DFT results

Task: estimate the r²SCAN result for Ba<sub>3</sub>Ge<sub>2</sub> (barium germanide) [P4/mbm].
Answer: E<sub>f</sub> -0.59 eV/atom

Q: What does r²SCAN give for ZrTi<sub>2</sub>Rh<sub>3</sub> intermetallic [P4/mmm]?
A: The CIELAB lightness L* is 76, the a* coordinate in CIELAB color space is 3, the CIELAB b* (+ yellow, − blue) is 4 and the chroma (C*<sub>ab</sub>) is 5.